compound & space group & theory & lead 6s occupation number per atom & Pb 6s-band center vs. VBM (occupied states) [eV] & lead 6p occupation number per atom & cadmium 4d occupation number per atom & Cd 4d-band center vs. VBM (occupied states) [eV] & chlorine 3p occupation number per atom \\
\hline
monoclinic Sr$_{2}$PbCdCl$_{8}$ & #10 & r2SCAN+rVV10 & 2.0 & -5.70 & 1.2 & 10 & -6.83 & 5.7 \\